compound & space group & method & result \\
\hline
MnGe3I8 & R-3m & r2SCAN+U+rVV10 & largest on-site spin moment (sphere-integrated) 4.63 μ_B \\
copper(II) orthophosphate & P-1 & DFT (r2SCAN) & net magnetization 0.00 μB/atom \\
Sr2Ag4ZnIn3 & P-4m2 & DFT (r2SCAN) & PDOS(EF) of strontium 4d orbitals per eV per atom of Sr 0.72; PDOS(EF) of silver 4d orbitals per eV per atom of Ag 0.065; PDOS(EF) of zinc 3d orbitals per eV per atom of Zn 0.006; PDOS(EF) of indium 5s orbitals per eV per atom of In 0.051; PDOS(EF) of indium 5p orbitals per eV per atom of In 0.91 \\
Ba7Zr(BO3)6 & R-3 & DFT (r2SCAN) & calculated change in the smallest direct energy gap per unit volumetric strain -2.78 eV; bulk modulus B 56.3 GPa \\
CoNiPdPt & I-4m2 & DFT (r2SCAN) & Re εr at 633 nm wavelength -12; dielectric loss factor ε″ at 633 nm wavelength 32 \\
SrLa2WO7 & P21/c & DFT (r2SCAN) & energy above the hull (EAH) 0.0 meV/atom; crystal binding energy relative to isolated atoms 6.69 eV/atom; density ρ 7.01 g/cm^3; formation enthalpy with spin-orbit coupling -3.275 eV/atom \\
CaCu6O8 & Fm-3m & DFT (r2SCAN) & net magnetization 0.13 μB/atom \\
AgZn7Al12 & R-3 & DFT (r2SCAN) & ⟨q_Bader⟩(Ag) -0.48 e; ⟨q_Bader⟩(Zn) -0.56 e; ⟨q_Bader⟩(Al) 0.37 e \\